First-principles data

HSE06 with spin-orbit coupling where it matters, at 300 K run on LaNdSe3 in Pnma (remark: without spin-orbit coupling) finished: density-of-states mass of the holes in HSE06 = 1.97 mₑ
HSE06 with spin-orbit coupling where it matters, at 300 K run on alpha-La2S3 finished: density-of-states mass of the holes in HSE06 = 0.96 mₑ
HSE06 with spin-orbit coupling where it matters, at 300 K run on Ag2HgSiTe4 in I-4, carriers: holes finished: density-of-states mass of the holes in HSE06 = 0.82 mₑ
HSE06 with spin-orbit coupling where it matters, at 300 K run on sphalerite (ZnS) finished: density-of-states mass of the holes in HSE06 = 1.45 mₑ
HSE06 with spin-orbit coupling where it matters, at 300 K run on Cu2ZnSiTe2S2 in C2 finished: density-of-states mass of the holes in HSE06 = 0.65 mₑ
HSE06 with spin-orbit coupling where it matters, at 300 K run on Cu2GeTeS2 in Imm2 finished: density-of-states mass of the holes in HSE06 = 0.57 mₑ
HSE06 with spin-orbit coupling where it matters, at 300 K run on γ-B finished: density-of-states mass of the holes in HSE06 = 2.18 mₑ
HSE06 with spin-orbit coupling where it matters, at 300 K run on CdSiP2 in I-42d finished: density-of-states mass of the holes in HSE06 = 0.42 mₑ
HSE06 with spin-orbit coupling where it matters, at 300 K run on Ag3BiTe3 in R-3 finished: density-of-states mass of the holes in HSE06 = 2.09 mₑ
HSE06 with spin-orbit coupling where it matters, at 300 K run on Cu2MgSiSe3S in Cm finished: density-of-states mass of the holes in HSE06 = 0.89 mₑ
HSE06 with spin-orbit coupling where it matters, at 300 K run on GaAl3As4 in P-43m finished: density-of-states mass of the holes in HSE06 = 0.85 mₑ
HSE06 with spin-orbit coupling where it matters, at 300 K run on AgCuZnSnTe4 in I-4 finished: density-of-states mass of the holes in HSE06 = 0.37 mₑ
HSE06 with spin-orbit coupling where it matters, at 300 K run on defect chalcopyrite ZnGa2Te4 in I-4 finished: density-of-states mass of the holes in HSE06 = 0.57 mₑ
HSE06 with spin-orbit coupling where it matters, at 300 K run on AgIn2SbTe2 in Cm, carriers: holes finished: density-of-states mass of the holes in HSE06 = 0.32 mₑ
HSE06 with spin-orbit coupling where it matters, at 300 K run on Cu3SbTe3 in R-3 finished: density-of-states mass of the holes in HSE06 = 1.55 mₑ
HSE06 with spin-orbit coupling where it matters, at 300 K run on sulvanite-type Cu3TaS4 in P-43m, carriers: holes finished: density-of-states mass of the holes in HSE06 = 1.27 mₑ
HSE06 with spin-orbit coupling where it matters, at 300 K run on Pb2SeS in R-3m finished: density-of-states mass of the holes in HSE06 = 0.15 mₑ
HSE06 with spin-orbit coupling where it matters, at 300 K run on AgMgGaSe3 in C222_1, carriers: holes finished: density-of-states mass of the holes in HSE06 = 1.11 mₑ
HSE06 with spin-orbit coupling where it matters, at 300 K run on Hg2BeTe3 in Cc, carriers: holes finished: density-of-states mass of the holes in HSE06 = 0.48 mₑ
HSE06 with spin-orbit coupling where it matters, at 300 K run on Cd3ZnSe4 in P-43m finished: density-of-states mass of the holes in HSE06 = 1.16 mₑ
HSE06 with spin-orbit coupling where it matters, at 300 K run on Zn2Sn2Sb3P in C2 finished: density-of-states mass of the holes in HSE06 = 0.21 mₑ
HSE06 with spin-orbit coupling where it matters, at 300 K run on In7AlSb8 in F-43m finished: density-of-states mass of the holes in HSE06 = 0.53 mₑ
HSE06 with spin-orbit coupling where it matters, at 300 K run on AgCuHgGeS4 in I-4, carriers: holes finished: density-of-states mass of the holes in HSE06 = 1.50 mₑ
HSE06 with spin-orbit coupling where it matters, at 300 K run on Mg3Zn2Te5 in I-4m2 finished: density-of-states mass of the holes in HSE06 = 0.90 mₑ